Simulation summary

| compound | symmetry | case | theory | remark | result |
|---|---|---|---|---|---|
| KCa2O6I | No. 146 | neutral calcium-on-iodine antisite, 40-atom supercell | HSE06 | - | calculated E_LUMO − E_HOMO 0.533 eV; net spin magnetization integrated over the cell 5 μ_B; maximum local spin moment 1.014 μ_B |
| CaZrGeO5 | No. 2 | lutetium substituting for zirconium (site 2 of 2), 1 out of 4 | r2SCAN+D3(BJ)-ATM | - | net spin magnetization integrated over the cell 1 μ_B; maximum local spin moment 0.271 μ_B |
| LaPd2Ga | P63/mmc | (11-20) surface, 11.0 Å film | HSE06 | - | electronic density of states near the Fermi level (within about 0.2 eV) 0.420 states/eV per atom |
| YHBrI | - | neutral Br vacancy in a sheet, 36-atom cell, from the pure elements | vdW-DF2 | doubtful: it includes the strain energy of another functional's geometry | defect formation enthalpy ΔH_f 3.67 eV |
| alpha-cristobalite SiO2 | No. 92 | gold substituting for silicon, 6.25% Au-doped | r2SCAN | - | mean dopant-site bond length (CN = 4) 1.926 Å; volume change per atom -0.214 % |
| wurtz-stannite Cu2CdSiS4 | - | rhodium substituting for copper, 1 out of 8 | SevenNet-0 (machine-learned potential) | - | substitution energy E_sub 0.56 eV |
| BaCaAu2As2(11-20) | No. 164 | 6.7 Å thin film | HSE06 | doubtful: it includes the strain energy of another functional's geometry | specific surface energy 0.78 J/m^2 |
| SnHgS2(110) | No. 2 | 9.2 Å thin film | PBEsol | - | work function Φ 4.82 eV |